Computed values

At the r2SCAN+rVV10 level, a lone Cu adatom on the Mo-alloyed Ru(0001) surface, with Mo in 25% of top-layer sites (remark: the added element's arrangement is assumed) shows a minimum adatom–Ru distance in the ground-state adsorption geometry of 2.51 angstrom, a perpendicular height over the clean surface's highest atom, in the most favorable site of 1.94 angstrom, a Bader partial charge at the energetically preferred site of 0.06 e and an abs(ms) of the adatom from Hirshfeld partitioning, lowest-energy adsorption site of 0.00 μ_B.